Simulation summary

Crystal & Space group & Case & expt. & Theory & Remark & Result \\
\hline
InAlO$_3$ & R32 & ε_[1$\bar{1}$00] = +3%, uniaxial & - & PBEsol & - & calculated band gap 2.3 eV \\
cubic NiO & - & - & bulk modulus = 205 GPa (bunsenite, single crystal, 298 K, adiabatic) & PET-OMat-S (machine-learned potential) & not the ground state & bulk modulus 177 GPa \\